{"compound": "CaSn₈", "space_group": "R3̄m", "method": "DFT (r2SCAN)", "bulk modulus [GPa]": 41}
{"compound": "Mn₃F₈", "space_group": "P2₁2₁2", "method": "a learned potential, on a structure that the potential relaxed and DFT didn't", "volume after relaxation with a machine-learning interatomic potential instead of DFT [A^3/atom]": 13.00, "MLIP formation energy (MLIP-relaxed structure, no DFT relaxation) [eV per atom]": -2.765, "ML-potential decomposition energy (negative if stable, structure relaxed by the potential and not by DFT) [meV/atom]": 20}
{"compound": "YMn₃Ni₂", "space_group": "P6/mmm", "method": "DFT (r2SCAN)", "formation energy [eV per atom]": -0.2}
{"compound": "AlGe₅", "space_group": "Pmma", "system": "no spin", "method": "DFT (r2SCAN)", "volumetric mass density [g cm⁻³]": 4.93, "atomisation energy per atom [eV per atom]": 3.78, "total density of states (TDOS) at EF [per eV per atom]": 0.086}
{"compound": "Ba2Mn2BeAs2Te2", "space_group": "P-4m2", "method": "hybrid DFT (HSE06)", "calculated minimum direct band gap [eV]": 1.23, "calculated Eg (with SOC) [eV]": 1.12}
{"compound": "NbVS₄", "space_group": "Pmma", "method": "HSE06+D3", "calculated minimum direct band gap [eV]": 0.68, "volumetric mass density [g cm⁻³]": 4.31, "formation energy ΔEcp relative to the most competing phases [meV/atom]": 111}
{"compound": "CrMoF₇", "space_group": "C2", "method": "r2SCAN+U+rVV10", "net spin moment [μB/atom]": 0.0}
{"compound": "CuTaWO7", "space_group": "C2/c", "method": "r2SCAN+rVV10", "calculated minimum direct band gap [eV]": 0.87}
{"compound": "Sr₂AlSbO₅", "space_group": "P4/nmm", "method": "DFT (r2SCAN)", "calculated minimum direct band gap [eV]": 3.54}
{"compound": "ordered LiHg₀.₅Cd₀.₅Bi", "space_group": "P2₁/m", "method": "r2SCAN+D4", "net spin moment [μB/atom]": 0.0}
{"compound": "LaCoHf₂N₄", "space_group": "P2/c", "system": "no spin", "method": "DFT (r2SCAN)", "volumetric mass density [g cm⁻³]": 10.06, "atomisation energy per atom [eV per atom]": 6.22, "total density of states (TDOS) at EF [per eV per atom]": 0.212}
{"compound": "Zn3Ti2N4", "space_group": "P-4m2", "method": "DFT (r2SCAN)", "volumetric mass density [g cm⁻³]": 5.25, "formation energy ΔEcp relative to the most competing phases [meV/atom]": 44, "atomisation energy per atom [eV per atom]": 4.56, "total density of states (TDOS) at EF [per eV per atom]": 0.04}
{"compound": "Y2C3Sb", "space_group": "Cm", "method": "r2SCAN+rVV10", "volumetric mass density [g cm⁻³]": 5.11, "formation energy ΔEcp relative to the most competing phases [meV/atom]": 95, "atomisation energy per atom [eV per atom]": 6.36, "total density of states (TDOS) at EF [per eV per atom]": 0.22}
{"compound": "Nb4Fe2Ge", "space_group": "Cmmm", "method": "DFT (PBEsol)", "formation energy [eV per atom]": -0.3}
{"compound": "LaNi₂As₂", "space_group": "I4/mmm", "method": "DFT (r2SCAN)", "net spin moment [μB/atom]": 0.0}
{"compound": "ordered Cd₀.₂Zn₀.₈Te", "space_group": "I4̄m2", "method": "r2SCAN with spin-orbit coupling", "proportion of Rashba-type spin texture at the CB edge calculated with r²SCAN [%]": 0.00, "valley splitting at the valence band maximum (r2SCAN) [meV]": 0.000}